- ordered Zr0.5Ti0.5GeO4 [Cmm2], (100)-oriented surface, 9.6 Å film: r2SCAN E_vac − E_VBM 7.57 eV
- cesium tetrabromogallate [Pnma], (100)-oriented surface, 6.1 Å film: PBEsol E_vac − E_VBM 6.92 eV
- Bi2SSe2 [Pnma], (001)-oriented surface, 11.2 Å film: HSE06 E_vac − E_VBM 5.93 eV
- AgCl [P42/mnm], (100) surface, 10.6 Å film: HSE12 E_vac − E_VBM 7.28 eV [experiment: AgCl (Fm-3m): ionisation energy = 6 eV (photoemission threshold)]